First-principles data

formula  space group  system  method  result  observed
SrIn2 (10-10) surface  P63/mmc, no. 194  8.7 Å thin film  SevenNet-0 (machine-learned potential)  surface energy 0.66 J/m2  -
AuPt  -  thin (110)-oriented layer, thickness ≈ 8 Å, Al substituted for the outermost Au  DFT-LDA  work function 5.03 eV  -
MnWO4 (manganese tungstate)  P2/c, no. 13  -  DFT (PBE)  largest spin moment on one atom 4.377 μB  ordered moment 4.42 μB (for Mn)
antifluorite magnesium stannide (111) surface  -  11.8 Å thin film  r2SCAN meta-GGA  electron affinity 2.98 eV  -